Computed values

LiMg₆ (space group R3̄, no. 148) by DFT (r2SCAN) → shear modulus 15 GPa, Young's modulus 39 GPa